gaseous PdCpH (name: (cyclopentadienyl)hydridopalladium) was studied in PBE0-D3(BJ)//ωB97X-D3(BJ), where its electronic energy of the triplet relative to the singlet equals 0.37 eV.